Simulation summary

formula & space group & case & theory & result \\
\hline
FeCo3Pd3 & Imm2 & - & PBEsol & cell parameter a 2.641 Å; cell parameter along the b axis 3.545 Å; unit cell dimension c 18.73 Å; volumetric mass density 10.45 g cm⁻³; average nearest-neighbor distance 2.489 Å; shortest interatomic distance 2.353 Å \\
clinopyroxene NaInGe2O6 & - & P_O (2-fold site), substitution level 1/24 & HSE06 & cell parameter a 10.32 Å; cell parameter along the b axis 9.284 Å; unit cell dimension c 5.704 Å; average distance from the dopant site to its 2 nearest neighbors 2.240 Å; atomic volume change ΔΩ/Ω_0 2.412 % \\
ordered Sn0.125Ge0.75Si0.125 & R3m & Al_Ge (site 1 of 6), substitution level 1/24 & r2SCAN & cell parameter a 4.076 Å; unit cell dimension c 40.07 Å; average distance from the dopant site to its 4 nearest neighbors 2.458 Å; atomic volume change ΔΩ/Ω_0 0.210 % \\
Pd7GaAs2Te2 & I4/mmm & I substituting for Te, 1 in 4 & r2SCAN & cell parameter a 3.944 Å; average distance from the dopant site to its 5 nearest neighbors 2.798 Å; atomic volume change ΔΩ/Ω_0 0.622 % \\
Ni6ZnSn & P-6m2 & Ag_Ni (site 2 of 2), substitution level 1/18 & r2SCAN & cell parameter a 5.180 Å; unit cell dimension c 4.151 Å; average distance from the dopant site to its 12 nearest neighbors 2.631 Å; atomic volume change ΔΩ/Ω_0 2.493 % \\
antifluorite Mg2C & - & Cd_Mg, substitution level 1/32 & r2SCAN & cell parameter a 5.434 Å; average distance from the dopant site to its 4 nearest neighbors 2.454 Å; atomic volume change ΔΩ/Ω_0 0.655 % \\
Nb3Te & Pm-3n & Li substituting for Nb, 8.33% Li & r2SCAN & cell parameter a 5.260 Å; average distance from the dopant site to its 14 nearest neighbors 3.057 Å; atomic volume change ΔΩ/Ω_0 -0.601 % \\
In5Ga2PSb6 & R3m & Sn_In (site 4 of 5), Sn doping level: 6.67% & PBEsol & cell parameter a 4.485 Å; unit cell dimension c 76.40 Å; average distance from the dopant site to its 4 nearest neighbors 2.744 Å; atomic volume change ΔΩ/Ω_0 0.600 % \\
Ca2MgAg3Al4 & P-4m2 & - & PBEsol & cell parameter a 4.164 Å; unit cell dimension c 11.94 Å \\
RhTeBr & P3m1 & Mn substituting for Rh, 1 in 9 & r²SCAN+rVV10 & cell parameter a 3.739 Å; unit cell dimension c 6.287 Å; average distance from the dopant site to its 6 nearest neighbors 2.693 Å; atomic volume change ΔΩ/Ω_0 0.691 % \\
Ni2AlO4 & I4_1/amd & - & r2SCAN & cell parameter a 5.720 Å; unit cell dimension c 8.087 Å \\
Y4IrTe3 & Cmmm & Sc substituting for Y (next to 2 Ir and 4 Te), 1 in 16 & r2SCAN & cell parameter a 8.834 Å; cell parameter along the b axis 12.24 Å; unit cell dimension c 4.211 Å; average distance from the dopant site to its 6 nearest neighbors 3.034 Å; atomic volume change ΔΩ/Ω_0 -0.780 % \\